According to PBEsol ΔSCF on r2SCAN+rVV10 geometries, an F atom (bonded to 3 Ta of the surface) of reacted HF (split into F (on Ta) and H (on Ta)) on pristine Ta(110) (coverage 0.81 × 10¹⁴ cm⁻²) (remark: not checked against measurements; other products may be lower) has a F 1s BE shift (after adding the work function of the surface without adsorbates, reference: F attached to H in HF vapor) of -4.03 eV. At the r2SCAN ΔSCF on r2SCAN+rVV10 geometries level, an F atom (bonded to Si, and to Hf of the surface; F-Si 1.71 Å, F-surface Hf 2.20 Å) of intact adsorbed SiF4 on clean (001)-oriented monoclinic HfO2 surface (coverage 0.95 × 10¹⁴ cm⁻²) (remark: not checked against measurements; the surface is metastable, as it has a lower form; at best metastable, as a reacted form is lower; a bond of the surface opens) shows a F 1s BE shift (reference: F attached to Si in SiF4 vapor) of -1.41 eV, a ΔBE_initial(F 1s) vs. F bonded to Si in SiF4(g) of 0.78 eV and a screening contribution to the F 1s binding energy shift with respect to F bound to Si in gaseous SiF4 of -2.19 eV. According to RPBE ΔSCF on r2SCAN+rVV10 geometries, an F atom (bonded to C; F-C 1.34 Å; one of 3 alike) of intact adsorbed hexafluoroacetylacetone (enol) on bare Ru(0001) (coverage 0.99 per nm²) (remark: not checked against measurements) has a core-level F 1s binding-energy shift (relative to F bonded to C in gaseous Hhfac, a mean over 3 such atoms, after adding the adsorbate-free surface's work function) of -1.95 eV. At the HSE06 ΔSCF on r2SCAN+rVV10 geometries level, an F atom (bonded to Cl, and to Mg of the surface; one of 2 alike) of intact adsorbed ClF3 on bare, unpassivated (100) MgO (coverage 0.71 × 10¹⁴ cm⁻²) (remark: not checked against measurements; at best metastable, as a reacted form is lower; less sure, as electrons probably drifted into a level that the hole pulls down) shows a F 1s core-level shift vs. gas-phase ClF3 (F bonded to Cl, F–Cl bond length 1.71 Å) of -3.18 eV. According to PBEsol ΔSCF on r2SCAN+rVV10 geometries, an F atom (bonded to Si; one of 2 alike) of intact adsorbed SiF2 on α-quartz SiO2(0001) with 9.7 geminal silanols per nm² (coverage 0.70 per nm²) (remark: not checked against measurements) has a F 1s BE shift (reference: F attached to Si in SiF2 vapor) of -1.98 eV. According to PBEsol ΔSCF on r2SCAN+rVV10 geometries, an F atom (bonded to Si of the surface; F-surface Si 1.60 Å) of reacted F2 (split into 2 × F (on Si)) on fully Cl-covered Si(111) (one terminal Cl per top Si) (coverage 0.87 × 10¹⁴ cm⁻²) (remark: not checked against measurements; other products may be lower) has a F 1s core-level shift with respect to F bound to another F in gaseous F2 of -6.40 eV. According to PBEsol ΔSCF on r2SCAN+rVV10 geometries, an F atom (bonded to Si, and to Al of the surface) of intact adsorbed SiF2 on clean (0001)-oriented α-Al2O3 surface (coverage 0.73 × 10¹⁴ cm⁻²) (remark: not checked against measurements; partly dissociated, with a bond stretched by over 18%; at best metastable, as a reacted form is lower) has a F 1s BE shift (reference: F attached to Si in SiF2 vapor) of -1.50 eV. According to PBEsol ΔSCF on r2SCAN+rVV10 geometries, an F atom (in F5Mo; bonded to Mo, and to 2 La of the surface; F-Mo 1.93 Å, F-surface La 2.84 to 2.87 Å; one of 2 alike) of reacted MoF6 (split into F5MoO (with O from the slab, on La) and F (on La)) on clean (0001) surface of hexagonal La2O3 (coverage 0.83 × 10¹⁴ cm⁻²) (remark: not checked against measurements; other products may be lower; a little less sure, as it converged slowly) has a F 1s BE shift (reference: F attached to Mo in MoF6 vapor) of -2.33 eV. At the PBEsol ΔSCF on r2SCAN+rVV10 geometries level, an F atom (bonded to 2 Zn of the surface) of reacted ClF3 (split into ClF2 (on O and Zn) and F (on Zn)) on pristine (10-10)-oriented slab of wurtzite-phase ZnO (coverage 0.75 × 10¹⁴ cm⁻²) (remark: not checked against measurements; other products may be lower) shows a F 1s core-electron binding-energy shift relative to molecular ClF3 in the gas phase, F bound to Cl, mean over 3 atoms of -4.30 eV. At the r2SCAN ΔSCF on r2SCAN+rVV10 geometries level, an F atom (bonded to S, and to Zr of the surface) of intact adsorbed SF6 on hydroxylated m-ZrO2(-111) at a bridging OH coverage of 4.5 nm⁻² (coverage 0.75 × 10¹⁴ cm⁻²) (remark: not checked against measurements; less sure, as electrons probably drifted into a level that the hole pulls down) shows a F 1s BE shift (reference: F attached to S in SF6 vapor) of -1.16 eV and a screening contribution to the F 1s binding energy shift with respect to F bound to S in gaseous SF6 of -1.62 eV. At the PBEsol ΔSCF on r2SCAN geometries level, the F_O–Y_Hf center in HfZrO4 [Pc] (polar orthorhombic phase, Hf and Zr in alternate (001) planes, charge 0, on the O site with 2 Hf at 2.04 to 2.13 Å and 1 Zr at 2.17 Å, atom: F with 1 Y at 2.20 Å, 1 Hf at 2.22 Å, 1 Zr at 2.22 Å and 6 O at 2.41 to 2.77 Å, part of the defect) (remark: such values missed their lab check, which had only other elements) shows a F 1s XPS chemical shift vs. F on the O site (q = +1) of -0.15 eV. At the r2SCAN ΔSCF on r2SCAN+rVV10 geometries level, an F atom (bonded to Ta; F-Ta 1.88 Å; one of 4 alike) of intact adsorbed TaF5 on pristine Cu(111) (coverage 1.14 × 10¹⁴ cm⁻²) (remark: not checked against measurements) shows a ΔE_B(F 1s) + Φ(adsorbate-free surface), relative to the average over 5 F bonded to Ta in gaseous TaF5 of -3.43 eV, an initial-state part of the F 1s shift (relative to F bonded to Ta in gaseous TaF5, a mean over 5 such atoms, after adding the adsorbate-free surface's work function) of -0.66 eV and a final-state (screening) part of the F 1s shift (relative to F bonded to Ta in gaseous TaF5, a mean over 5 such atoms, after adding the adsorbate-free surface's work function) of -2.77 eV. According to PBEsol ΔSCF on r2SCAN geometries, the F_O–Mg_Al center in rhombohedral LaAlO3 [R-3c] (charge 0, atom: F with 1 Al at 1.94 Å, 1 Mg at 2.02 Å and 4 La at 2.59 to 2.91 Å, part of the defect) (remark: such values missed their lab check, which had only other elements) has a F 1s XPS chemical shift vs. F on the O site (q = +1) of -0.17 eV. According to HSE06 ΔSCF on r2SCAN+rVV10 geometries, an F atom (bonded to C; F-C 1.33 Å) of intact adsorbed octafluorocyclobutane on bare, unpassivated (10-10) AlN (coverage 1.08 × 10¹⁴ cm⁻²) (remark: not checked against measurements; less sure, as electrons probably drifted into a level that the hole pulls down) has a F 1s BE shift (reference: F attached to C in C4F8 vapor) of -0.43 eV. According to r2SCAN ΔSCF on r2SCAN+rVV10 geometries, an F atom (in F4Ta; bonded to Ta; one of 3 alike) of reacted TaF5 (split into F4Ta (on Si) and F (on Si)) on clean NiSi(010) slab (Miller indices referred to the Pnma cell with b shortest) (coverage 0.89 × 10¹⁴ cm⁻²) (remark: not checked against measurements; the thin slab distorts; the surface is metastable, as it has a lower form; other products may be lower) has a ΔE_B(F 1s) + Φ(adsorbate-free surface), relative to the average over 5 F bonded to Ta in gaseous TaF5 of -3.20 eV, an initial-state part of the F 1s shift (relative to F bonded to Ta in gaseous TaF5, a mean over 5 such atoms, after adding the adsorbate-free surface's work function) of -0.30 eV and a final-state (screening) part of the F 1s shift (relative to F bonded to Ta in gaseous TaF5, a mean over 5 such atoms, after adding the adsorbate-free surface's work function) of -2.90 eV. At the HSE06 ΔSCF on r2SCAN geometries level, the F_O–Vac_Zr center in ZrSiO4 [I4_1/amd] (charge -3, atom: F with 1 Si at 1.62 Å and 1 Zr at 2.42 Å, part of the defect) (remark: such values missed their lab check, which had only other elements) shows a F 1s XPS chemical shift vs. F on the O site (q = +1) of -2.11 eV. At the PBEsol ΔSCF on r2SCAN geometries level, Y on Ca's site next to a vacancy of Ca in CaF2 [Fm-3m] (charge -1, atom: F with 1 Y at 2.18 Å and 2 Ca at 2.32 Å, 2.2 Å from the defect) (remark: such values missed their lab check, which had only other elements) shows a F 1s BE shift vs. pristine crystal of -0.42 eV. At the HSE06 ΔSCF on r2SCAN+rVV10 geometries level, an F atom (bonded to Si of the surface; accepting an H bond from F) of reacted F2 (split into F (on Si) and HF (with H from the slab, with no bond to the surface)) on 4H-SiC(0001), with one H on each top Si atom (coverage 1.02 per nm²) (remark: not checked against measurements; other products may be lower) shows a F 1s core-level shift with respect to F bound to another F in gaseous F2 of -5.44 eV. At the HSE06 ΔSCF on r2SCAN+rVV10 geometries level, an F atom (bonded to In of the surface) of reacted ClF3 (split into ClF2 (on In and O) and F (on In)) on adsorbate-free In2O3(111) in the bixbyite structure (coverage 0.56 × 10¹⁴ cm⁻²) (remark: not checked against measurements; other products may be lower) shows a F 1s core-electron binding-energy shift relative to molecular ClF3 in the gas phase, F bound to Cl, mean over 3 atoms of -4.29 eV. At the r2SCAN ΔSCF on r2SCAN+rVV10 geometries level, an F atom (in F4Mo; bonded to Mo; F-Mo 1.83 Å; one of 2 alike) of reacted MoF6 (split into F3Mo (on N) and 3 × F (on Si)) on clean (0001) surface of β-Si3N4 (coverage 0.67 × 10¹⁴ cm⁻²) (remark: not checked against measurements; the surface is metastable, as it has a lower form; other products may be lower; less sure, as electrons probably drifted into a level that the hole pulls down) shows a F 1s BE shift (reference: F attached to Mo in MoF6 vapor) of -1.92 eV and a screening contribution to the F 1s binding energy shift with respect to F bound to Mo in gaseous MoF6 of -1.75 eV.